[r2SCAN] amorphous In-Ga-Zn oxide (In:Ga:Zn = 5:1:3), O atom (neighbours Ga at 2.00 Å (which has 6 O), In at 2.14 Å (6 O), In at 2.19 Å (6 O), In at 2.25 Å (5 O)), defect-free, quenched sample 6 (remark: not checked against measurements; a learned potential made the glass): initial-state O 1s binding-energy shift (relative to its element's mean in the defect-free film) = 0.03 eV
[r2SCAN] amorphous In-Ga-Zn oxide (In:Ga:Zn = 3:1:1), O atom (bonded to 2 In and 1 Ga; 2.83 Å from the defect) at interstitial H (charge +1; as a hydroxyl; nearest metals In at 2.6 Å, In at 2.6 Å, In at 2.6 Å, Ga at 2.7 Å and In at 2.8 Å) (remark: not checked against measurements; a learned potential made the glass; includes a lasting rearrangement of the glass; without the cell's charged background, about 0.2 eV higher per unit of positive charge; with the core hole its sign may differ): initial-state O 1s binding-energy shift (relative to its element's mean in the defect-free film) = 0.07 eV, initial-state O 1s binding-energy shift (relative to the same atom without the defect) = 0.14 eV
[r2SCAN] amorphous indium-zinc oxide (1:1 In:Zn), O atom (bonded to 1 In and 3 Zn; 2.77 Å from the defect) at interstitial H (charge -1; as H on metal; nearest metals Zn at 1.7 Å, Zn at 1.8 Å, Zn at 2.8 Å, Zn at 3.1 Å and In at 3.5 Å) (remark: not checked against measurements; a learned potential made the glass; usually not the lowest form at this charge; without the cell's charged background, about 0.2 eV higher per unit of positive charge; with the core hole its sign may differ): initial-state O 1s binding-energy shift (relative to its element's mean in the defect-free film) = 0.03 eV, initial-state O 1s binding-energy shift (relative to the same atom without the defect) = -0.47 eV
[r2SCAN] amorphous In-Ga-Zn oxide (In:Ga:Zn = 2:1:3), O atom (bonded to 3 In and 1 Zn; 3.17 Å from the defect) at an O vacancy holding two H (charge +2; as one H on metal and a hydroxyl; the missing O was bonded to 2 In and 2 Zn; nearest metals In at 2.1 Å, In at 2.2 Å, Zn at 2.6 Å, Zn at 3.1 Å and Zn at 3.2 Å) (remark: not checked against measurements; a learned potential made the glass; without the cell's charged background, about 0.2 eV higher per unit of positive charge; with the core hole its sign may differ): initial-state O 1s binding-energy shift (relative to its element's mean in the defect-free film) = -0.01 eV, initial-state O 1s binding-energy shift (relative to the same atom without the defect) = 0.05 eV
[r2SCAN] amorphous indium-gallium oxide (1:5 In:Ga), O atom (bonded to 3 Ga; 2.83 Å from the defect) at an O vacancy (charge +2; the missing O was bonded to 3 Ga; nearest metals Ga at 1.8 Å, Ga at 1.9 Å, Ga at 3.3 Å, Ga at 3.5 Å and Ga at 3.6 Å) (remark: not checked against measurements; a learned potential made the glass; includes a lasting rearrangement of the glass; without the cell's charged background, about 0.2 eV higher per unit of positive charge; with the core hole its sign may differ): initial-state O 1s binding-energy shift (relative to its element's mean in the defect-free film) = 0.52 eV, initial-state O 1s binding-energy shift (relative to the same atom without the defect) = 0.15 eV
[r2SCAN] amorphous gallium-zinc oxide (1:2 Ga:Zn), O atom (bonded to 1 Ga and 3 Zn; 3.43 Å from the defect) at an O vacancy holding one H (charge +1; as H on metal; the missing O was bonded to 1 Ga and 2 Zn; nearest metals Ga at 1.7 Å, Zn at 1.9 Å, Zn at 3.3 Å, Zn at 3.3 Å and Ga at 3.3 Å) (remark: not checked against measurements; a learned potential made the glass; without the cell's charged background, about 0.2 eV higher per unit of positive charge; with the core hole its sign may differ): initial-state O 1s binding-energy shift (relative to its element's mean in the defect-free film) = -0.04 eV, initial-state O 1s binding-energy shift (relative to the same atom without the defect) = 0.03 eV
[r2SCAN] amorphous Ga-Zn oxide (Ga:Zn = 2:1), O atom (bonded to 2 Ga and 1 Zn; 2.77 Å from the defect) at interstitial H (charge -1; as a hydroxyl; nearest metals Zn at 2.2 Å, Zn at 2.5 Å, Ga at 2.5 Å, Ga at 2.7 Å and Ga at 2.7 Å) (remark: not checked against measurements; a learned potential made the glass; the structure isn't a minimum in HSE06; metals trap two of the electrons; includes a lasting rearrangement of the glass; without the cell's charged background, about 0.2 eV higher per unit of positive charge; with the core hole its sign may differ): initial-state O 1s binding-energy shift (relative to its element's mean in the defect-free film) = 0.07 eV, initial-state O 1s binding-energy shift (relative to the same atom without the defect) = 0.11 eV
[r2SCAN] a-In–Ga–Zn–O with cation ratio In:Ga:Zn = 1:2:1, O atom (bonded to 2 Ga and 1 Zn; 3.93 Å from the defect) at interstitial H (charge -1; as a hydroxyl; nearest metals Zn at 2.5 Å, Zn at 2.5 Å, Ga at 2.6 Å, Ga at 2.6 Å and Ga at 2.9 Å) (remark: not checked against measurements; a learned potential made the glass; metals trap two of the electrons, and in HSE06 such forms are almost never as stable as charge +1; includes a lasting rearrangement of the glass; without the cell's charged background, about 0.2 eV higher per unit of positive charge; with the core hole its sign may differ): initial-state O 1s binding-energy shift (relative to its element's mean in the defect-free film) = -0.01 eV, initial-state O 1s binding-energy shift (relative to the same atom without the defect) = 0.10 eV
[r2SCAN] amorphous indium-zinc oxide (5:1 In:Zn), O atom (bonded to 3 In and 1 Zn; 3.49 Å from the defect) at interstitial H (charge -1; as H on metal; nearest metals In at 1.8 Å, In at 1.9 Å, In at 3.0 Å, In at 3.5 Å and Zn at 3.6 Å) (remark: not checked against measurements; a learned potential made the glass; usually not the lowest form at this charge; without the cell's charged background, about 0.2 eV higher per unit of positive charge; with the core hole its sign may differ): initial-state O 1s binding-energy shift (relative to its element's mean in the defect-free film) = 0.02 eV, initial-state O 1s binding-energy shift (relative to the same atom without the defect) = -0.17 eV
[r2SCAN] amorphous gallium-zinc oxide (1:1 Ga:Zn), O atom (neighbours Ga at 1.82 Å (which has 4 O), Zn at 1.89 Å (3 O), Ga at 1.91 Å (4 O); 2.81 Å from the defect) at an O vacancy (charge 0; the missing O was bonded to 2 Ga and 1 Zn; nearest metals Zn at 1.4 Å, Ga at 1.7 Å, Ga at 3.0 Å, Ga at 3.1 Å and Ga at 3.4 Å) (remark: not checked against measurements; a learned potential made the glass; with the core hole its sign may differ): initial-state O 1s binding-energy shift (relative to its element's mean in the defect-free film) = 0.39 eV, initial-state O 1s binding-energy shift (relative to the same atom without the defect) = 0.56 eV
[r2SCAN] amorphous indium-gallium oxide (1:1 In:Ga), O atom (bonded to 2 In and 1 Ga; 3.73 Å from the defect) at an O vacancy with one H 3.2 Å away (charge -1; as H on metal; the missing O was bonded to 3 In and 1 Ga; the metals nearest to the vacant site are Ga at 1.7 Å, In at 1.8 Å, In at 2.5 Å, Ga at 3.6 Å and Ga at 3.7 Å) (remark: not checked against measurements; a learned potential made the glass; metals trap two of the electrons, and in HSE06 such forms are almost never as stable as charge +1; without the cell's charged background, about 0.2 eV higher per unit of positive charge; with the core hole its sign may differ): initial-state O 1s binding-energy shift (relative to its element's mean in the defect-free film) = -0.18 eV, initial-state O 1s binding-energy shift (relative to the same atom without the defect) = -0.41 eV
[r2SCAN] a-In–Ga–Zn–O with cation ratio In:Ga:Zn = 3:1:2, O atom (bonded to 2 In, 1 Ga and 1 Zn; 3.30 Å from the defect) at an O vacancy with one H 3.3 Å away (charge -1; as H on metal; the missing O was bonded to 3 In and 1 Zn; the metals nearest to the vacant site are In at 1.7 Å, In at 2.1 Å, In at 2.5 Å, In at 2.7 Å and Zn at 3.7 Å) (remark: not checked against measurements; a learned potential made the glass; it may ionize in a larger cell; metals trap two of the electrons, and in HSE06 such forms are almost never as stable as charge +1; without the cell's charged background, about 0.2 eV higher per unit of positive charge; with the core hole its sign may differ): initial-state O 1s binding-energy shift (relative to its element's mean in the defect-free film) = -0.22 eV, initial-state O 1s binding-energy shift (relative to the same atom without the defect) = 0.01 eV
[r2SCAN] amorphous indium-gallium oxide (3:1 In:Ga), O atom (bonded to 3 In and 1 Ga; 3.61 Å from the defect) at an O vacancy (charge 0; the missing O was bonded to 3 In and 1 Ga; nearest metals In at 1.7 Å, In at 2.0 Å, Ga at 2.4 Å, In at 2.7 Å and In at 3.6 Å) (remark: not checked against measurements; a learned potential made the glass; with the core hole its sign may differ): initial-state O 1s binding-energy shift (relative to its element's mean in the defect-free film) = 0.35 eV, initial-state O 1s binding-energy shift (relative to the same atom without the defect) = -0.21 eV
[r2SCAN] amorphous In-Ga oxide (In:Ga = 1:2), O atom (bonded to 3 Ga; 3.78 Å from the defect) at an O vacancy (charge +2; the missing O was bonded to 1 In and 2 Ga; nearest metals Ga at 2.4 Å, In at 2.5 Å, Ga at 2.5 Å, In at 3.1 Å and Ga at 3.6 Å) (remark: not checked against measurements; a learned potential made the glass; includes a lasting rearrangement of the glass; without the cell's charged background, about 0.2 eV higher per unit of positive charge; with the core hole its sign may differ): initial-state O 1s binding-energy shift (relative to its element's mean in the defect-free film) = -0.10 eV, initial-state O 1s binding-energy shift (relative to the same atom without the defect) = -0.65 eV
[r2SCAN] amorphous indium-zinc oxide (1:2 In:Zn), O atom (bonded to 3 In and 1 Zn; to 2 In and 2 Zn without the defect; 2.63 Å from the defect) at interstitial H (charge -1; as H on metal; nearest metals Zn at 1.9 Å, In at 1.9 Å, Zn at 1.9 Å, Zn at 3.2 Å and Zn at 3.2 Å) (remark: not checked against measurements; a learned potential made the glass; usually not the lowest form at this charge; includes a lasting rearrangement of the glass; without the cell's charged background, about 0.2 eV higher per unit of positive charge; with the core hole its sign may differ): initial-state O 1s binding-energy shift (relative to its element's mean in the defect-free film) = -0.30 eV, initial-state O 1s binding-energy shift (relative to the same atom without the defect) = -0.34 eV
[r2SCAN] a-In–Ga–Zn–O with cation ratio In:Ga:Zn = 2:3:1, O atom (bonded to 4 In; 3.43 Å from the defect) at interstitial H (charge -1; as a hydroxyl; nearest metals In at 2.6 Å, In at 2.7 Å, In at 2.7 Å, In at 2.8 Å and In at 2.9 Å) (remark: not checked against measurements; a learned potential made the glass; it may ionize in a larger cell; metals trap two of the electrons, and in HSE06 such forms are almost never as stable as charge +1; includes a lasting rearrangement of the glass; without the cell's charged background, about 0.2 eV higher per unit of positive charge; with the core hole its sign may differ): initial-state O 1s binding-energy shift (relative to its element's mean in the defect-free film) = 0.26 eV, initial-state O 1s binding-energy shift (relative to the same atom without the defect) = -0.11 eV
[r2SCAN] a-In–Ga–Zn–O with cation ratio In:Ga:Zn = 3:2:1, O atom (bonded to 2 In, 1 Ga and 1 Zn; 3.73 Å from the defect) at an O vacancy holding two H (charge 0; as two H on metals; the missing O was bonded to 2 In and 2 Ga; nearest metals Ga at 1.6 Å, Ga at 1.9 Å, In at 2.9 Å, In at 3.4 Å and In at 3.5 Å) (remark: not checked against measurements; a learned potential made the glass; includes a lasting rearrangement of the glass; with the core hole its sign may differ): initial-state O 1s binding-energy shift (relative to its element's mean in the defect-free film) = 0.76 eV, initial-state O 1s binding-energy shift (relative to the same atom without the defect) = 0.64 eV
[r2SCAN] amorphous gallium-zinc oxide (1:5 Ga:Zn), O atom (bonded to 1 Ga and 3 Zn; 2.95 Å from the defect) at an O vacancy (charge +2; the missing O was bonded to 1 Ga and 3 Zn; nearest metals Zn at 2.3 Å, Zn at 2.4 Å, Zn at 2.5 Å, Ga at 3.1 Å and Zn at 3.4 Å) (remark: not checked against measurements; a learned potential made the glass; includes a lasting rearrangement of the glass; without the cell's charged background, about 0.2 eV higher per unit of positive charge; with the core hole its sign may differ): initial-state O 1s binding-energy shift (relative to its element's mean in the defect-free film) = 0.45 eV, initial-state O 1s binding-energy shift (relative to the same atom without the defect) = 0.26 eV
[r2SCAN] a-InGaZnO4, O atom (bonded to 1 In, 1 Ga and 1 Zn; 3.06 Å from the defect) at an O vacancy with one H 3.5 Å away (charge -1; as H on metal; the missing O was bonded to 3 In and 1 Ga; the metals nearest to the vacant site are In at 1.6 Å, In at 1.8 Å, In at 2.2 Å, Zn at 3.5 Å and Ga at 3.6 Å) (remark: not checked against measurements; a learned potential made the glass; metals trap two of the electrons, and in HSE06 such forms are almost never as stable as charge +1; without the cell's charged background, about 0.2 eV higher per unit of positive charge; with the core hole its sign may differ): initial-state O 1s binding-energy shift (relative to its element's mean in the defect-free film) = -0.04 eV, initial-state O 1s binding-energy shift (relative to the same atom without the defect) = 0.15 eV
[r2SCAN] amorphous In-Ga oxide (In:Ga = 2:1), O atom (bonded to 2 In and 1 Ga; 2.79 Å from the defect) at an O vacancy (charge 0; the missing O was bonded to 2 In and 1 Ga; nearest metals Ga at 1.5 Å, In at 1.9 Å, In at 2.4 Å, In at 3.2 Å and Ga at 3.3 Å) (remark: not checked against measurements; a learned potential made the glass; with the core hole its sign may differ): initial-state O 1s binding-energy shift (relative to its element's mean in the defect-free film) = 0.26 eV, initial-state O 1s binding-energy shift (relative to the same atom without the defect) = 0.17 eV
[r2SCAN] amorphous indium-zinc oxide (2:1 In:Zn), O atom (bonded to 4 In; 3.84 Å from the defect) at an O vacancy with one H 4.4 Å away (charge -1; as H on metal; the missing O was bonded to 2 In and 2 Zn; the metals nearest to the vacant site are In at 1.8 Å, In at 2.0 Å, Zn at 2.2 Å, Zn at 3.2 Å and In at 3.5 Å) (remark: not checked against measurements; a learned potential made the glass; the structure isn't a minimum in HSE06; it may ionize in a larger cell; metals trap two of the electrons, and in HSE06 such forms are almost never as stable as charge +1; without the cell's charged background, about 0.2 eV higher per unit of positive charge; with the core hole its sign may differ): initial-state O 1s binding-energy shift (relative to its element's mean in the defect-free film) = -0.04 eV, initial-state O 1s binding-energy shift (relative to the same atom without the defect) = -0.09 eV
[r2SCAN] amorphous indium-zinc oxide (1:3 In:Zn), O atom (bonded to 2 In and 2 Zn; to 1 In and 2 Zn without the defect; 3.76 Å from the defect) at an O vacancy (charge 0; the missing O was bonded to 4 Zn; nearest metals Zn at 1.2 Å, Zn at 1.5 Å, Zn at 2.6 Å, Zn at 3.0 Å and Zn at 3.0 Å) (remark: not checked against measurements; a learned potential made the glass; it may ionize in a larger cell; includes a lasting rearrangement of the glass; with the core hole its sign may differ): initial-state O 1s binding-energy shift (relative to its element's mean in the defect-free film) = -0.06 eV, initial-state O 1s binding-energy shift (relative to the same atom without the defect) = 0.28 eV
[r2SCAN] a-In–Ga–Zn–O with cation ratio In:Ga:Zn = 1:4:1, O atom (bonded to 1 In and 2 Ga; 2.74 Å from the defect) at an O vacancy (charge 0; the missing O was bonded to 3 Ga and 1 Zn; nearest metals Ga at 1.4 Å, Ga at 1.8 Å, Ga at 2.4 Å, Zn at 2.5 Å and Ga at 3.7 Å) (remark: not checked against measurements; a learned potential made the glass; with the core hole its sign may differ): initial-state O 1s binding-energy shift (relative to its element's mean in the defect-free film) = -0.19 eV, initial-state O 1s binding-energy shift (relative to the same atom without the defect) = -0.03 eV
[r2SCAN] amorphous gallium-zinc oxide (5:1 Ga:Zn), O atom (bonded to 3 Ga; 2.88 Å from the defect) at an O vacancy with one H 4.0 Å away (charge +1; as H on metal; the missing O was bonded to 3 Ga; the metals nearest to the vacant site are Ga at 1.7 Å, Ga at 2.1 Å, Ga at 2.4 Å, Ga at 3.0 Å and Ga at 3.4 Å) (remark: not checked against measurements; a learned potential made the glass; includes a lasting rearrangement of the glass; without the cell's charged background, about 0.2 eV higher per unit of positive charge; with the core hole its sign may differ): initial-state O 1s binding-energy shift (relative to its element's mean in the defect-free film) = 0.03 eV, initial-state O 1s binding-energy shift (relative to the same atom without the defect) = 0.09 eV